Simulation summary

CaBi₂ (P2₁/m, No. 11), fixed CaSb₂ cell by DFT (PBEsol) (remark: without LO-TO splitting) -> highest Γ-point phonon frequency 208 cm⁻¹